Calculated properties

Ti4VRu3 (space group Pmmm), 99Ru Mössbauer spectrum | DFT (r2SCAN) | mean isomer shift against Ru metal 0.05 mm/s
Ga5 Mg2 Ru3 (space group C2/c), Mössbauer hyperfine parameters of 99Ru | DFT (r2SCAN) | mean isomer shift against Ru metal -0.53 mm/s
Ga1 Ru5 Ta4 (space group P4/mmm), Mössbauer hyperfine parameters of 99Ru | DFT (r2SCAN) | mean isomer shift against Ru metal -0.12 mm/s
Hf1 Ru4 Y3 (space group R-3m), Mössbauer hyperfine parameters of 99Ru | DFT (r2SCAN) | mean isomer shift against Ru metal -0.17 mm/s